Computed values

According to B2GP-PLYP-D3(BJ)//ωB97X-D3(BJ), the gas-phase ion-pair formation e⁻ + W(CO)4(N2) → W(CO)4⁻ + N2⁺ + e⁻ (remark: not checked against measurements) has a thermochemical threshold energy at 0 K of 14.69 eV.

At the B2GP-PLYP-D3(BJ)//ωB97X-D3(BJ) level, dissociative electron attachment to gas-phase Sc(SiH3)Cl2 producing ScCl2⁻ and SiH3 (remark: not checked against measurements) shows a thermochemical threshold energy at 0 K of 0.90 eV.

At the ωB97M-V//ωB97X-D3(BJ) level, the gas-phase dissociative ionization e⁻ + BEt2Cl → BEt2⁺ + Cl + 2 e⁻ (remark: not checked against measurements) shows a thermochemical threshold energy at 0 K of 11.18 eV.

At the ωB97M-V//ωB97X-D3(BJ) level, the gas-phase dissociative ionization e⁻ + iPrOH → OiPr + H⁺ + 2 e⁻ (parent molecule: isopropanol) shows a thermochemical threshold energy at 0 K of 17.88 eV.